1. amorphous SiO2 of ordinary density, built by bond switching, reaction Si-O + HBr → Si-Br + H-O of one molecule with one Si-O bond, at one 1.62 Å bond picked for a low transition state, with the attacked Si bonded to 4 O, and the leaving O to 2 Si at an angle of 122° to the bond: r2SCAN+rVV10 (remark: the glass is a bond-switching model; the attacked bond doesn't fully break) ΔE_ZPE for the reaction (starting from the free gas and the empty glass) 0.15 eV